First-principles data

deposition of solid Mo from gaseous MoI₄ and CH₃OH by MoI₄ + 2 CH₃OH → Mo + 2 HCHO + 4 HI, with all other species gaseous by ωB97M(2) with measured sublimation enthalpies (remark: the same calculation in ωB97M-V missed its lab check) => reaction enthalpy at 298 K 2.34 eV